DFT results

gas-phase ligand exchange between RuCl4 and Zn(C2H5)2 to form Ru(C2H5)Cl3 and Zn(C2H5)Cl / ωB97X-D3(BJ) / length of the newly formed Zn–Cl bond in the second product: 2.11 Å / Zn–Cl Mayer bond order in the second product (new bond): 1.02 / Hirshfeld partial charge q(Zn) in the second product: 0.50 e